Simulation summary

We ran r2SCAN+rVV10 on Ba4PtCd3 (Im-3m) and found that its width of the hyperbolic range of photon energy is 0.00 eV, its chroma C* is 11, its lightness L* is 72, its redness a* is -10, its yellowness b* is -5 and its least plasma energy over polarisations is 4.25 eV.

We ran r²SCAN on NiSbSe (P213) and found that its width of the hyperbolic range of photon energy is 0.00 eV, its chroma C* is 6, its lightness L* is 75, its redness a* is 2, its yellowness b* is -6 and its least plasma energy over polarisations is 2.93 eV.

We ran r²SCAN on Li3Cu4CoO8 (C2/m) and found that its width of the hyperbolic range of photon energy is 0.00 eV, its chroma C* is 10, its lightness L* is 63, its redness a* is -2, its yellowness b* is 9 and its least plasma energy over polarisations is 1.02 eV.

We ran r²SCAN on Li2In3 (P4/m) and found that its width of the hyperbolic range of photon energy is 0.00 eV, its chroma C* is 1, its lightness L* is 91, its redness a* is 0.00, its yellowness b* is 1 and its least plasma energy over polarisations is 6.59 eV.

We ran r²SCAN on Ni3Al2Si4 (P-3m1) and found that its width of the hyperbolic range of photon energy is 0.00 eV, its chroma C* is 15, its lightness L* is 65, its redness a* is -1, its yellowness b* is -15 and its least plasma energy over polarisations is 5.54 eV.

When BaMg2Ge2 (I4/mmm) is calculated with r²SCAN, the width of the hyperbolic range of photon energy is 0.00 eV, the chroma C* is 2, the lightness L* is 75, the redness a* is 1, the yellowness b* is -1 and the least plasma energy over polarisations is 1.98 eV.

When InTe (Pm-3m) is calculated with r2SCAN+rVV10, the width of the hyperbolic range of photon energy is 0.00 eV, the chroma C* is 29, the lightness L* is 67, the redness a* is 21, the yellowness b* is -20 and the least plasma energy over polarisations is 6.51 eV.

When Li2MgPb3 (P4/mmm) is calculated with r²SCAN, the width of the hyperbolic range of photon energy is 0.00 eV, the chroma C* is 19, the lightness L* is 96, the redness a* is -6, the yellowness b* is 18 and the least plasma energy over polarisations is 7.85 eV.

We ran r2SCAN+rVV10 on Y2B3C2 (Cmmm) and found that its width of the hyperbolic range of photon energy is 0.00 eV, its chroma C* is 7, its lightness L* is 63, its redness a* is 6, its yellowness b* is 4 and its least plasma energy over polarisations is 4.13 eV.

When BiSnTe (P4/nmm) is calculated with r2SCAN+rVV10, the width of the hyperbolic range of photon energy is 0.00 eV, the chroma C* is 2, the lightness L* is 91, the redness a* is 1, the yellowness b* is -1 and the least plasma energy over polarisations is 5.26 eV.

When BaMg2Pb2 (P4/nmm) is calculated with r²SCAN, the width of the hyperbolic range of photon energy is 0.83 eV, the chroma C* is 8, the lightness L* is 77, the redness a* is -4, the yellowness b* is -6 and the least plasma energy over polarisations is 0.73 eV.

We ran r2SCAN+rVV10 on Y2NiTe6 (Amm2) and found that its width of the hyperbolic range of photon energy is 1.52 eV, its chroma C* is 6, its lightness L* is 76, its redness a* is -3, its yellowness b* is 6 and its least plasma energy over polarisations is 0.59 eV.